Computed values

SrO<sub>3</sub> (space group No. 41) | G0W0@r2SCAN (with r2SCAN's spin-orbit coupling added) | computed direct QP gap (G₀W₀+SOC) 5.84 eV | computed minimum direct gap minus fundamental gap from G0W0 with spin-orbit coupling 0.00 eV
Ag<sub>2</sub>CdSiTe<sub>2</sub>Se<sub>2</sub> (space group No. 5) | G0W0@r2SCAN (with r2SCAN's spin-orbit coupling added) | computed direct QP gap (G₀W₀+SOC) 1.31 eV | computed minimum direct gap minus fundamental gap from G0W0 with spin-orbit coupling 0.00 eV